Computed values

Compound	Space group	Case	Method	Remark	Result	measured
Zr5Te6	P-3m1	Zr-site Bi (BiZr) (site 2 of 4), 1 out of 15	r2SCAN+SOC	-	density of states within about 0.4 eV of the Fermi level 0.559 states/eV per atom	-
CdCoO2	P4/mmm	-	PBEsol	-	density 7.444 g/cm³; mean distance to the nearest neighbour 2.226 Å; mean distance from Cd to its 6 nearest neighbours 2.247 Å; mean distance from Co to its 6 nearest neighbours 2.247 Å	-
La2Pt2SiGe3	Amm2	-	PBEsol	-	longitudinal speed of sound in a polycrystal 4.388 km/s; transverse speed of sound in a polycrystal 2.319 km/s; elastic Debye temperature 282.8 K	-
Pt3SnSeS7	Cm	neutral S vacancy (VS) (site 4 of 7), 24 atoms/cell	HSE06+D3(BJ)	-	calculated widest gap near the Fermi level 0.576 eV; calculated gap between filled and empty levels 0.576 eV	-
In2TeS	R3m	sheet, 1 layer	rVV10	doubtful	ionization potential 5.87 eV	-
Hf3Ti2Se9Te	P3m1	neutral Hf vacancy (VHf) (site 1 of 3), 45 atoms/cell	HSE06+D3(BJ)	-	density of states within about 0.4 eV of the Fermi level 0.224 states/eV per atom	-
W2SnS4Se2	Cm	2D sheet, number of layers: 2	r2SCAN+D3(BJ)	doubtful	electron affinity 5.13 eV	-
Al6P5Sb	C2	-	r2SCAN+D3(BJ)	-	calculated smallest direct gap 1.452 eV	-
InGaAl2Sb4	P-42m	-	r²SCAN	-	density of states within about 0.4 eV of the Fermi level 0.384 states/eV per atom	-
Ti3Ta2NbRu6	I4mm	neutral Ti vacancy (site 3 of 3), 24-atom cell	r2SCAN+SOC	-	density of states within about 0.4 eV of the Fermi level 0.539 states/eV per atom	-
Au2CuSn3	C2/m	-	r²SCAN	-	lattice constant a 13.07 Å; lattice constant b 4.306 Å; lattice constant c 9.159 Å; density 10.49 g/cm³; mean distance to the nearest neighbour 2.701 Å; β of the conventional cell 91.26 °	-
(001) CoNi surface	Pnma	9.9 Å thick film	r2SCAN+rVV10	doubtful	density of states within about 0.2 eV of the Fermi level 0.923 states/eV per atom; spin polarisation near the Fermi level -55.62 %	-
epsilon-iron carbide	-	-	r²SCAN	-	lattice constant a 4.665 Å; lattice constant c 4.321 Å	a = 4.77, c = 4.35 Å (ε)
(100) BiInSe3 surface	Pnma	9.8 Å thick film	HISS	doubtful: it includes the strain energy of another functional's geometry	surface energy 0.26 J/m²	-
Sr2CaNAs	Imma	As-site P (PAs), 1 out of 8	SevenNet-l3i5+D3(BJ) (machine-learned potential)	-	substitution energy 0.30 eV	-
Ca2Pt4Zn3Ga	P-4m2	-	PBEsol	-	density of states within about 0.4 eV of the Fermi level 0.335 states/eV per atom	-
RhCuSe4	P2/m	(100) surface, 4.8 Å film	PBEsol	-	density of states within about 0.2 eV of the Fermi level 0.707 states/eV per atom	-
Ca3HfTi2Ir3Ga3	Imm2	-	PBEsol	doubtful	hole mass (harmonic mean over directions) 0.873 m_e	-
VSn2Se6	R-3	sheet, 1 layer	optB88-vdW	doubtful: the cells may differ in a second way, such as a distortion that only some of them made, so their differences needn't come from the stated change	density of states within about 0.2 eV of the Fermi level 0.463 states/eV per atom	-
NbNiAl2	I-4m2	Al-site Cd (CdAl) (site 2 of 2), with 25% cadmium	HSE06	-	density of states within about 0.4 eV of the Fermi level 0.520 states/eV per atom	-
CsCl2	C2/m	-	PET-OMat-S (machine-learned potential)	-	volume 42.0 Å³ per atom	-
CdInPSe	R3m	-	PBEsol	-	mean electron effective mass 0.04 electron masses	-
(010) Ge3C surface	Imm2	11.8 Å thick film	AM05	-	work function 4.56 eV	-
Ag2Al	P-62m	neutral Al vacancy (site 2 of 2), 27-atom cell, Al-rich	PBEsol	doubtful	formation energy 0.49 eV	-
(010) In5P2Sb3 surface	Immm	5.8 Å thick film	BEEF-vdW	-	density of states within about 0.2 eV of the Fermi level 0.616 states/eV per atom	-
CdHgTe2	P3m1	Hg-site Tl (TlHg), 1 out of 9	HSE06	doubtful: it includes the strain energy of another functional's geometry	substitution energy 0.61 eV	-
GaAlSe3	Cmc2_1	2D sheet, 1-layer-thick film	evGW0@r2SCAN	-	calculated band gap 3.73 eV	-
Ti3NbMn4	Pmmm	Ti-site vanadium (14-fold site), 1 out of 12	r²SCAN	-	lattice constant a 2.984 Å; lattice constant b 4.215 Å; lattice constant c 8.400 Å; mean distance from the doped site to its 14 nearest neighbours 2.724 Å; change in volume per atom -0.656 %	-
(010) ZrPd2Si2 surface	Cmc2_1	11.2 Å thick film	PBEsol	-	density of states within about 0.2 eV of the Fermi level 0.506 states/eV per atom	-
Zr3TaN4	R-3m	neutral N vacancy (VN) (next to 6 Zr), 32 atoms/cell	r2SCAN+SOC	-	density of states within about 0.4 eV of the Fermi level 0.349 states/eV per atom	-
BeCdSe2	Pmn2_1	Be-site Mg (MgBe), 1 out of 8	PBEsol	-	substitution energy -0.84 eV	-
Mg7NiO8	P4/mmm	neutral Mg vacancy (site 1 of 4), 32-atom cell	BLYP+U	-	net spin moment of the cell 2 μB; largest spin moment on one atom 1.623 μB	-